First-principles data

Calculations on the (H(i) + V(O)) complex in Cu2O (cuprous oxide) [Pn-3m] (-1 charge state, C_2v configuration) with RPBE at r2SCAN's lattice yield a H–Cu separation averaged over 2 neighbours of the defect's hydrogen atom (72-site supercell, single-k-point sampling) of 1.699 Å.